Computed values

| formula | space group | system | functional | D(E) averaged from about 0.4 eV below to about 0.4 eV above E$_{F}$ [states/eV per atom] |
|---|---|---|---|---|
| TaNbAsP | Imm2, orthorhombic | Si$_\text{P}$, 11.1% Si | PBE | 0.265 |
| palladium diarsenide (PdAs$_{2}$) | Pa-3, cubic | - | PBEsol | 0.230 |